First-principles data

formula, space group, system, method, remark, result
RuZnGaAl, "F-43m, cubic", -, hybrid DFT (HSE06), -, theoretical band gap 0.00 eV
Sc3Sb2Se, "Immm, orthorhombic", "-3.6% uniaxial strain along [100], other dimensions held", hybrid DFT (HSE06), -, lowest zone-center optical phonon frequency (negative if imaginary) 62.13 1/cm
YCuOS, "R-3m, rhombohedral", -, hybrid DFT (HSE06), without LO-TO splitting, highest optical phonon frequency at Γ 474 1/cm
Ca2InSbO6, "C2/m, monoclinic", -, MACE-MPA-0 (machine-learned potential), without LO-TO splitting, highest optical phonon frequency at Γ 700 1/cm
Ca6Mg2O, "Fm-3m, cubic", -, PET-OMAD-S (machine-learned potential), -, Hill shear modulus 12.48 GPa; VRH-averaged elastic modulus E 32.52 GPa; C11 34.10 GPa; C12 24.13 GPa; C44 22.67 GPa; Poisson's ratio (Hill) 0.303
Sr2PtP, "Amm2, orthorhombic", -, hybrid DFT (HSE06), -, mean density of states in a window of roughly ±0.2 eV centred on EF 0.512 states/eV per atom; mean Fermi velocity ⟨vF⟩ 3.528 10⁵ m/s; Hill shear modulus 25.83 GPa; VRH-averaged elastic modulus E 66.49 GPa; Poisson's ratio (Hill) 0.287; polycrystalline longitudinal sound velocity 3.712 km/s
hexagonal hafnium diboride, -, -, DFT-PBEsol, -, mean free path le of conduction electrons at 300 K 48.56 nm
Li2LuO6Br, "R-3, rhombohedral", at 8 GPa, DFT (r2SCAN), -, lowest zone-center optical phonon frequency (negative if imaginary) 147.6 1/cm; direction-averaged optical dielectric constant 3.957; directionally averaged long-wavelength refractive index 1.989; ne − no 0.053
Rb2TiBr4I2, "C2/m, monoclinic", -, hybrid DFT (HSE06), -, theoretical smallest valence-to-conduction band gap at the same k-point 2.408 eV
Cd4SSe2Te, "R3m, rhombohedral", +2% biaxial strain in the (10-10) plane, hybrid DFT (HSE06), -, theoretical band gap 0.61 eV
VFe2Ga, "Fm-3m, cubic", -, hybrid DFT (HSE06), -, theoretical smallest valence-to-conduction band gap at the same k-point 1.838 eV
Sr6SSe3Te2, "C2/m, monoclinic", -, DFT (r2SCAN), -, hole conductivity effective mass (directional harmonic mean) 0.469 mₑ
MoNiAl, P-6m2, -, DFT-PBEsol, -, polycrystalline longitudinal sound velocity 6.014 km/s; polycrystalline transverse sound velocity 2.763 km/s; Debye temperature from elastic constants 391.0 K
Al2B4As3Sb3, "P3m1, trigonal", -, DFT (r2SCAN), -, effective mass of electrons 0.17 mₑ
InGa2Al2Sb5, I-4m2, -, PET-OMat-S (machine-learned potential), -, Hill shear modulus 25.10 GPa; VRH-averaged elastic modulus E 63.12 GPa; C11 80.34 GPa; C12 17.03 GPa; C13 32.31 GPa; C33 66.51 GPa
Lu4C3, "I-43d, cubic", -, HISS, -, volume 15.7 A^3/atom